| Formula | System | Method | Remark | Peak cross-section of the O K-edge absorption (1st of 3 peaks) [Mb] | Peak cross-section of the O K-edge absorption (2nd of 3 peaks) [Mb] | Peak cross-section of the O K-edge absorption (3rd of 3 peaks) [Mb] |
|---|---|---|---|---|---|---|
| amorphous InGaZnO4 | O atom (neighbours Ga at 1.86 Å (which has 4 O), Ga at 1.88 Å (4 O), Zn at 2.05 Å (5 O)), defect-free, melt-quenched sample 1, broadened by 1 eV, energy scale aligned to the experimental peak of ZnO | r2SCAN with half a core hole | not checked against measurements; a learned potential made the glass | 1.04 | 0.96 | 0.87 |